* FeSi-type RuSi in P213, F on Si's site: r2SCAN distance from the F atom to its nearest neighbour, Ru (charge 0) 2.14 Å, displacement of the F atom from the lattice site (charge 0) 0.30 Å